Computed values

We ran LDA (VWN) on Ti2MoCo in P4/mmm, #123 and found that its density of states within about 0.4 eV of the Fermi level is 0.978 states/eV per atom and its largest spin moment on one atom is 0.000 μB.